Simulation summary

B-doped wurtzite Al0.67Sc0.33N with B on 16.7% of cation sites, (0001) film at -2% biaxial strain, one quasi-random Al24Sc16B8N48 cell by GGA-PBEsol (remark: the same calculation in r2SCAN+rVV10 missed its lab check) => kt2 (electromechanical coupling) 10.0 %
3C-SiC [F-43m], interstitial Ni by r²SCAN with HSE06 band edges (remark: a lower state may be missing; a further charge may be stable) => lower end of the stable charge-state range 0.00 e
an isolated pair of neutral Ge and Mo atoms, lowest electronic state found, relative to the separate atoms by scalar-relativistic MP2 (remark: not checked against measurements) => V(r = 1.6 Å) 8.805 eV, V(r = 1.8 Å) 2.105 eV, V(r = 2 Å) -0.610 eV, V(r = 2.2 Å) -1.040 eV
H3PO4-assisted hydrolysis of the Si–O bond in Si(OH)3-OZr(OH)3 (zirconium silicate cluster model) in aqueous solution, 3 further explicit waters, etchant at 1 mol/L, associative path by r²SCAN-D4/SMD//B3LYP-D4 (remark: this method missed its lab check; includes the metal's uptake of water; the metal may hold too few waters; forms with a further bridge, which can be much lower, were left out) => ΔG_RC relative to isolated reactants (T = 25 °C) -67.8 kJ mol⁻¹, activation free energy from the separated reactants to the first transition state (Si–O bond formation) at 25 °C 10.9 kJ mol⁻¹, relative free energy ΔG of the adduct IM1 at 25 °C (separated reactants taken as zero) 0.5 kJ mol⁻¹, relative Gibbs energy of the adduct INT2 (25 °C, separated reactants as zero) 0.6 kJ mol⁻¹, G_rel of the 3rd TS (Si-O bond-breaking step, T = 25 °C, zero at isolated reactants) 17.7 kJ mol⁻¹, G_rel of the product complex (25 °C, reference: infinitely separated reactants) -70.9 kJ mol⁻¹
Y/W co-substituted Pca2₁ Hf0.5Zr0.5O2 (Y on 12.5% of cation sites, W on 6.25% of cation sites), stress-free, one quasi-random Hf13Zr13Y4W2O64 cell, single domain, axis 1 the long one and 3 along the polarization as counted from fluorite by DFT-LDA (remark: not checked against measurements) => e33 -1.82 C/m2, e31 -1.55 C/m2, e32 -1.61 C/m2, e15 -0.19 C/m2, e24 0.74 C/m2
aqueous species In(C5HF6O2)(H2O)4²⁺, octahedral, singlet, ligand bound by 2 carbonyl O; ligand, in any protonation state: hexafluoroacetylacetonate by B3LYP-D4/C-PCM with no outer waters => highest harmonic vibrational frequency 3790 cm⁻¹
reaction Ru(C6H6)(tmm)(g) + 4 CH3CH2OH(g) → Ru(s) + 4 CH3CHO(g) + 5 C2H4(g), tmm: trimethylenemethane by RPBE//rev-vdW-DF2 (remark: this method missed its lab check, putting depositions too far uphill) => electronic energy change of the reaction, ΔE 1.83 eV, ΔG_rxn (200 °C, each gas at 1 bar) -2.14 eV, ΔG_rxn (300 °C, each gas at 1 bar) -2.84 eV, ΔG_rxn (400 °C, each gas at 1 bar) -3.54 eV
bromine–yttrium neutral-atom pair in isolation, lowest electronic state found, positive if the Y end is positive by scalar-relativistic r²SCAN => net electric dipole at a pair distance of 1.3 Å -1.05 D, net electric dipole at a pair distance of 1.4 Å -0.13 D, net electric dipole at a pair distance of 1.5 Å 0.26 D, net electric dipole at a pair distance of 1.6 Å 0.70 D, net electric dipole at a pair distance of 1.8 Å 0.95 D, net electric dipole at a pair distance of 2 Å 1.02 D
pre-reaction complex of the gas-phase protolysis Ga(CH3)3 + H2O2 → Ga(CH3)2(OOH) + CH4, singlet by ωB97X-D3(BJ) => H-C bond distance (bond that forms during the reaction) 2.22 angstrom, MBO of the H–C bond that forms in the reaction 0.05
InGaZnO4 quenched into the amorphous state at 3 K ps⁻¹, Ga atom (bonded to 5 O; 3.83 Å from the defect) at an O vacancy holding one H (charge +1; as H on metal; the missing O was bonded to 3 In; nearest metals In at 1.9 Å, In at 2.2 Å, In at 2.3 Å, Ga at 2.9 Å and Ga at 3.5 Å) by r²SCAN (remark: not checked against measurements; a learned potential made the glass; without the cell's charged background, about 0.2 eV higher per unit of positive charge; with the core hole its sign may differ) => Ga 1s binding energy shift in the initial-state approximation, relative to the Ga mean in the pristine film 0.11 eV, initial-state Ga 1s core-level binding energy shift relative to the same atom in the defect-free structure 0.06 eV
OZn [P63mc, hexagonal], glide on (10-10) with slip vector 1/3[-12-10], between atomic planes 1.89 Å apart, under 3% tensile strain along the plane's normal, counting the work against that constant stress by LDA on r²SCAN geometries (remark: not checked against measurements) => γ_usf with in-plane atomic positions held fixed and relaxation along the plane normal 1155 mJ/m²
pristine (0001) facet of α-phase Al2O3, surface Al atom (bonded to 3 O, and to C of the adsorbate; 0.4 Å above the adsorbate-free surface's top heavy atom) beside intact adsorbed ZnEt2, coverage 0.73 per nm² by r²SCAN ΔSCF on r²SCAN+rVV10 geometries (remark: its lab check passed, but had no case like this; at best metastable, as a reacted form is lower) => Al 2p3/2 BE shift from the substrate signal -0.11 eV, Al 2p3/2 core-level shift excluding final-state screening, relative to the same line of the substrate -0.29 eV, final-state term of ΔE_B(Al 2p3/2) relative to the substrate peak 0.18 eV
loss of one H atom from adsorbed CH3CCHCCH2 to the surface, forming CH2CCHCCH2* and H*, on Al-terminated RuAl(100) by RPBE//rev-vdW-DF2 => activation energy (E_a) relative to the adsorbed reactant state 1.59 eV
In-Zn-O in the amorphous phase (In:Zn at. ratio 1:1), O atom (bonded to 2 In and 1 Zn at 1.87 to 2.13 Å), defect-free, quenched sample 4 by r²SCAN (remark: such values missed their lab check; a learned potential made the glass) => ¹⁷O quadrupole coupling constant (C_Q) 3.13 MHz, η_Q 0.09
layered Al-doped Pca2₁ HfO2, Al on 6.25% of cation sites filling adjacent cation planes ⊥ b in turn, with compensating vacancies on 1.56% of O sites, stress-free, Hf30Al2O63 cell by r²SCAN+rVV10 => average Bader charge of Al 2.59 e, average Bader charge of Hf 2.73 e, average Bader charge of O -1.38 e
wurtzite AlN, Ge on the N site, charge -1, atom: Ge with 4 Al at 2.20 to 2.23 Å, part of the defect by PBEsol ΔSCF on r²SCAN geometries (remark: such values missed their lab check) => Ge 2p XPS chemical shift vs. Ge on the Al site (q = +1) -5.42 eV